Computed values

formula	system	theory	remark	result
AlMe3 adsorbed on AlN(0001), with NH2 on three in four of the top Al atoms and NH3 on the rest	associative (non-dissociative) adsorption at 1.00 nm⁻²	r2SCAN+rVV10	the slab has an unscreened polarization field	length of the shortest adsorbate-to-surface Al-N bond 2.09 Å; largest change in Al–C bond distance upon adsorption 0.039 Å
AlMe2Cl adsorbed on θ-TaN(0001), with a full layer of NH in the places of the next N	associative (non-dissociative) adsorption at 1.12 nm⁻²	vdW-DF2	an idealized termination	length of the shortest adsorbate-to-surface Al-N bond 2.06 Å
AlEt3 adsorbed on amorphous Si3N4 with 4.3 NH2 and 4.3 NH per nm²	associative (non-dissociative) adsorption at 0.86 nm⁻²	r2SCAN+rVV10	one small patch, and a learned potential made the glass; the surface is metastable, as it has a lower form	length of the shortest adsorbate-to-surface Al-N bond 2.01 Å; largest change in Al–C bond distance upon adsorption 0.042 Å
AlMe2Cl adsorbed on GaN(10-10), with one NH2 on each top Ga and one H on each top N	associative (non-dissociative) adsorption at 1.01 nm⁻²	r2SCAN+rVV10	-	length of the shortest adsorbate-to-surface Al-N bond 1.97 Å; min. d(H···Cl), H-bond with surface N-H as the donor 2.50 Å; largest change in Al–Cl bond distance upon adsorption 0.109 Å; largest change in Al–C bond distance upon adsorption 0.027 Å